[r2SCAN meta-GGA] NaHf2Cl6 in #162: lattice constant a = 6.018 Å, c = 6.939 Å, mass density = 4.522 g/cm³, mean nearest-neighbour distance = 2.566 Å
[WC] BaSrMgH6 in P3m1: volume per atom = 12.8 Å3/atom
[DFT (PBEsol)] NaF5 in I41/amd: formation energy per atom = -0.85 eV atom⁻¹
[PBEsol+DMFT] RhSn in #62, biaxial ε∥ = -2.4%, (100) plane: largest lasting magnetic moment of any d shell in the paramagnetic regime = 0.041 μB, largest equal-time local magnetic moment of any d shell = 1.129 μB, mass enhancement factor = 1.067